Computed values

r²SCAN gives Pd3Cu2In2 (R-3m) a volume of 15.8 Å^3/atom.

r²SCAN predicts that Hf2C (P-3m1) has a crystallographic density D_x of 12.40 g/cm3, a mean NN distance of 2.274 angstrom, an a-axis lattice constant of 3.280 angstrom, a c of 5.302 angstrom and a mean Hf-site bond distance (CN = 3) of 2.274 angstrom.

HSE gives ZrScGa4 (P6/mmm) a lowest zone-centre optic mode frequency (negative when imaginary) of 16.11 cm^-1.

vdW-DF-cx predicts that Ti4ZnRh (P4/nmm) (at 4 GPa) has a DOS near E_F (about ±0.4 eV) of 0.723 states/eV per atom.

GGA-PBEsol predicts that Rb3VSeTe3 (R3m) (on the lattice of Rb3NbSeTe3) has a hole eff. mass (directional harmonic avg.) of 0.765 m_e, a C11 of 13.96 GPa, a C12 of 8.76 GPa, a C13 of 8.13 GPa and a C33 of 21.04 GPa.

HSE gives Bi2Se3 (P31c) (+2% biaxial strain in the (10-10) plane) an electron band mass of 0.26 m_e. Measurements on unstrained Bi2Se3 (trigonal, R-3m) find an electron mass of 0.15 m_e (density-of-states).

GFN1-xTB (tight binding) predicts that ordered In0.25Al0.75As (Amm2) has a volume of 22.1 Å^3/atom.

r²SCAN predicts that Mo2C (I4/mcm) has a crystallographic density D_x of 9.633 g/cm3, a mean NN distance of 2.315 angstrom, an a-axis lattice constant of 5.245 angstrom, a c of 5.110 angstrom and a mean C-site bond distance (CN = 10) of 2.363 angstrom. In experiments on Mo2C (phase not stated), the density is 9.18 g/cm³ (pycnometry).

HSE gives TiRh4Zn2Ge (P4/mmm) ((001) plane strained biaxially by +2%) a DOS near E_F (about ±0.2 eV) of 0.241 states/eV per atom and a mean biaxial stress (tension positive) of 4.374 GPa.

DD-RSH-CAM predicts that C28H30O2S2 (P-1) (at 2 GPa) has a theoretical lowest direct band-gap energy E_dir of 2.382 eV.

r2SCAN+D3(BJ) gives Cd2SnO4 (Fddd) a theoretical band gap of 0.93 eV.

r2SCAN+D3(BJ) predicts that C13H10N4O5 (C2) ((010) in-plane biaxial strain of +3%, no out-of-plane cell relaxation) has an electron band mass of 4.27 m_e.

LDA gives NbMnC (P-62m) a DOS near E_F (about ±0.2 eV) of 0.605 states/eV per atom.

r²SCAN gives Sn2Ge5Se7 (R-3m) ((0001) in-plane biaxial strain of +3%, no out-of-plane cell relaxation) a mean NN distance of 2.913 angstrom, a minimum distance from Ge to its nearest neighbors of 2.881 angstrom and a maximum first-shell Ge–neighbour separation r_max of 2.891 angstrom.

HSE06+D3 gives MoH3F3 (R3m) (at 12 GPa) a theoretical band gap of 4.40 eV.

HSE gives Li2CoCrO4 (C2/m) a magnetization M of 0.00 μB/atom.